With HSE06 hybrid DFT, we obtain for Ge_La–Va_La in hexagonal lanthanum oxide [P-3m1] (charge -1, spin 1/2, about C1 symmetry, nucleus: La with 7 O at 2.35 to 2.69 Å, 2.69 Å from the atom with the most spin) (remark: this charge is never the stable one; the isotropic part lacks core polarization) an A_iso(¹³⁹La) of -12.8 MHz and a b(¹³⁹La) (A∥ = a_iso + 2b) of -1.44 MHz.